| crystal | symmetry | system | method | surface energy [J/m2] |
|---|---|---|---|---|
| (10-10) Na8Si7O18 surface | R-3m | - | r²SCAN | 2.06 |
| Cs3P2I9 | P-3m1 | (01-12) surface | r2SCAN+rVV10 | 0.22 |
| (211) perovskite-type ScRh3B surface | - | - | r²SCAN | 2.44 |
| Co3Ni | P63/mmc | (30-31) surface | r²SCAN | 2.60 |